Calculated properties

c-elemental silicon, Sb_Si-C_Si, charge 0, spin 1/2, about C3v symmetry, nucleus: Sb with 3 Si at 2.57 to 2.58 Å and 1 C at 2.58 Å, part of the defect, 2.58 Å from the atom with the most spin
functional: DD-PBE0 on HSE06 geometries
e²qQ/h for ¹²¹Sb: -127 MHz
spin-up minus spin-down electron count in the atom's Voronoi cell: 0.129 electrons

corundum (aluminum(III) oxide), Sb_Al, charge -1, spin 1/2, about C3 symmetry, nucleus: Sb with 3 O at 2.08 Å, part of the defect and with the most spin
functional: HSE06 hybrid DFT
e²qQ/h for ¹²¹Sb: 984 MHz
EFG asymmetry parameter η: 0.00
spin-up minus spin-down electron count in the atom's Voronoi cell: 0.537 electrons
local s-channel spin population (PAW-sphere projection): 0.004 electrons
atomic p spin population ρ_p (PAW sphere): 0.455 electrons
d-orbital spin population in the atom's PAW sphere: 0.009 electrons

Si2N2O (Cmc21), Sb on Si's site, charge 0, spin 1/2, about C1 symmetry, nucleus: Sb with 1 O at 1.98 Å and 3 N at 1.99 to 2.02 Å, part of the defect and with the most spin
functional: PBEsol on HSE06 geometries
e²qQ/h for ¹²¹Sb: 141 MHz
spin-up minus spin-down electron count in the atom's Voronoi cell: 0.351 electrons

β-trisilicon tetranitride, Sb_N, charge -1, spin 1/2, on the N site with 3 Si at a mean 1.74 Å, about Cs symmetry, nucleus: Sb with 3 Si at 2.36 to 2.39 Å, part of the defect, 2.36 Å from the atom with the most spin
functional: PBEsol on HSE06 geometries
remark: this charge is never the stable one
e²qQ/h for ¹²¹Sb: 349 MHz
spin-up minus spin-down electron count in the atom's Voronoi cell: 0.007 electrons

HfZrO4 (hafnium zirconate) (Pc, No. 7), Sb_Hf, polar orthorhombic phase, Hf and Zr in alternate (001) planes, charge -2, spin 1/2, about C1 symmetry, nucleus: Sb with 5 O at 2.04 to 2.45 Å, part of the defect, 3.32 Å from the atom with the most spin
functional: r2SCAN on HSE06 geometries
remark: this charge is never the stable one; a lower, rearranged state exists
e²qQ/h for ¹²¹Sb: 219 MHz
spin-up minus spin-down electron count in the atom's Voronoi cell: 0.056 electrons

α-quartz SiO2 (P3221), Sb on Si's site, charge 0, spin 1/2, about C1 symmetry, nucleus: Sb with 4 O at 1.90 to 1.99 Å, part of the defect and with the most spin
functional: PBEsol on HSE06 geometries
e²qQ/h for ¹²¹Sb: -181 MHz
spin-up minus spin-down electron count in the atom's Voronoi cell: 0.352 electrons